Within r2SCAN, a Re(Si) center in 4H-SiC (P6_3mc, hexagonal) (4H polytype, charge -1, on the Si site with 4 C at 1.89 to 1.90 Å, atom: C with 3 Si at 1.83 Å and 1 Re at 2.03 Å, 2.0 Å from the defect) is found to have a Bader charge of C (ground state) of -2.47 e and a change in the Bader charge of C (from the perfect crystal) of 0.26 e.
Within r²SCAN on r²SCAN+rVV10 geometries, a C atom (in a molecule with no bond to the surface; bonded to 2 H, N and C; one of 2 alike) of intact adsorbed HNEt2 on amorphous SiO2 surface with OH at an areal density of 4.1 nm⁻² (θ = 0.69 nm⁻²) (remark: one small patch, and a learned potential made the glass; the surface is metastable, as it has a lower form; at best metastable, as a reacted form is lower) is found to have a Bader charge of C (ground state) of 0.37 e, a Bader charge of C (with the core hole, counting its charge) of -0.74 e, an adsorbate's gain of Bader electrons with the core hole (which overstates the charge transfer) of 0.08 and a range of the initial-state C 1s shifts over the like atoms (highest less lowest) of 0.15 eV.
A C atom (in C12H31MoN4; bonded to 3 H and C; one of 6 alike) of reacted Mo(NtBu)2(NMe2)2 (turned into C12H31MoN4 (with H from the slab, on O)) on amorphous Al2O3 surface with OH at an areal density of 7.2 nm⁻² (θ = 0.45 nm⁻²) was studied in r²SCAN on r²SCAN+rVV10 geometries (remark: one small patch, and a learned potential made the glass; the surface is metastable, as it has a lower form; other products may be lower), where its Bader charge of C (ground state) equals 0.06 e, its Bader charge of C (with the core hole, counting its charge) equals -1.07 e, its adsorbate's gain of Bader electrons with the core hole (which overstates the charge transfer) equals 0.07 and its range of the initial-state C 1s shifts over the like atoms (highest less lowest) equals 0.39 eV.